r²SCAN run on rhombohedral UCdO₄, +3% biaxial strain in the (0001) plane finished: hole mass (harmonic mean over directions) = 1.908 m_e, energy relative to the unstrained cell = 13.09 meV/atom, mean in-plane stress, positive in tension = 5.198 GPa
r²SCAN run on NiAs-type ScTe, +0.75% shear strain between [1-100] and [11-20] finished: density of states within about 0.2 eV of the Fermi level = 0.777 states/eV per atom, energy relative to the unstrained cell = 0.147 meV/atom, shear stress = 0.233 GPa
WC run on PbS₂ (space group P4/nmm), on the lattice of NpS2 finished: density of states within about 0.2 eV of the Fermi level = 0.546 states/eV per atom
r2SCAN+SOC run on Ti₄CoPd (space group P4/mmm) finished: magnetic moment = 0.09 μB/atom
GGA-PBEsol run on YGe2 (space group P6/mmm) finished: formation energy = -0.57 eV/atom
DFT-LDA run on CoPd₂ (space group Immm) finished: density of states within about 0.2 eV of the Fermi level = 0.942 states/eV per atom, mean Fermi velocity = 3.350 10⁵ m/s, spin polarisation near the Fermi level = -68.77 %, largest spin moment on one atom = 1.935 μB, magnetocrystalline anisotropy (positive for an easy axis) = 0.016 meV/atom, magnetocrystalline anisotropy per volume (positive for an easy axis) = 0.192 MJ/m³
MACE-MPA-0 (machine-learned potential) run on Hg₃WN₄ (space group I4̄2m), +2% uniaxial strain along [001] finished: volume = 16.6 Å³/atom
CHGNet 0.3.0+D3(BJ) (machine-learned potential) run on C₈H₁₈N₂Te₄ (space group C2/m) (remark: doubtful: it relaxed to a cell whose proportions differ from the given one's by over 8%) finished: lowest optical phonon at the zone centre (negative if imaginary) = -65.77 cm⁻¹